Simulation summary

We ran r2SCAN on K<sub>3</sub>V(O<sub>2</sub>)<sub>4</sub> (potassium tetraperoxovanadate) in I-42m and found that its nearest neighbours (O–O) is 1.45 Å, its nearest neighbours (V–O) is 1.89 Å and its nearest neighbours (K–O) is 2.66 Å.
When Sr2AgN in R-3m is calculated with HSE06, the calculated least direct gap is 0.94 eV and the calculated band gap with spin-orbit coupling is 0.28 eV.
When NiCu<sub>5</sub>Zn<sub>4</sub> in P4/mmm is calculated with r2SCAN, the magnetic moment is 0.0 μB/atom.
When the 121Sb nuclear gamma resonance (NGR) spectrum of AgIrSbO<sub>6</sub> in P-31c is calculated with r2SCAN, the isomer shift against InSb (Sb) is 6.01 mm/s, the quadrupole coupling (Sb) is -2.85 mm/s, the field gradient Vzz (Sb) is 6.50 ×10²¹ V/m² and the field gradient's asymmetry (Sb) is 0.12.
We ran r2SCAN on CaEu<sub>2</sub>MoO<sub>6</sub> in P2<sub>1</sub>/c and found that its quadrupole coupling size (Mo) is 1.93 MHz and its highest NQR line (Mo) is 0.559 MHz.
When La<sub>11</sub>Ag<sub>9</sub>Au<sub>4</sub> in Cmmm is calculated with r2SCAN, the mean Bader charge (La) is 1.37 e, the mean Bader charge (Ag) is -1.06 e and the mean Bader charge (Au) is -1.37 e.
When Fe<sub>2</sub>SnP in Pmmn is calculated with r2SCAN, the electrons per atom (filled shells, P 3p) is 3.7 and the band centre from the Fermi level (filled shells, P 3p) is -4.83 eV.
When Ti<sub>4</sub>FeN<sub>2</sub> in Cmcm is calculated with r2SCAN, the states at the Fermi level per eV per atom of its element (Ti 3d) is 0.53, the states at the Fermi level per eV per atom of its element (Fe 3d) is 0.67 and the states at the Fermi level per eV per atom of its element (N 2p) is 0.065.
We ran r2SCAN on HfZrPt<sub>2</sub>Cu<sub>2</sub>In<sub>2</sub> in P-4m2 and found that its electrons per atom (filled shells, Cu 3d) is 9.7, its band centre from the Fermi level (filled shells, Cu 3d) is -3.17 eV, its electrons per atom (filled shells, In 5s) is 1.1, its band centre from the Fermi level (filled shells, In 5s) is -6.76 eV, its electrons per atom (filled shells, In 5p) is 2.6 and its band centre from the Fermi level (filled shells, In 5p) is -3.45 eV.
We ran r2SCAN on Ni15AlSn4 in P4/mmm and found that its states at the Fermi level per eV per atom of its element (Ni 3d) is 0.62, its states at the Fermi level per eV per atom of its element (Al 3p) is 0.094, its states at the Fermi level per eV per atom of its element (Sn 5s) is 0.041 and its states at the Fermi level per eV per atom of its element (Sn 5p) is 0.086.
We ran r2SCAN on Sr<sub>2</sub>ZnAl<sub>4</sub>Si<sub>3</sub> in P-4m2 and found that its volume is 21 Å³/atom.
When Nb3Mn2Ru in P4/mmm is calculated with r2SCAN, the field gradient Vzz (Mn) is 0.00 ×10²¹ V/m², the field gradient Vzz (Ru) is 0.84 ×10²¹ V/m², the field gradient's asymmetry (Ru) is 0.00, the quadrupole coupling size (Ru) is 9.38 MHz and the highest NQR line (Ru) is 2.81 MHz.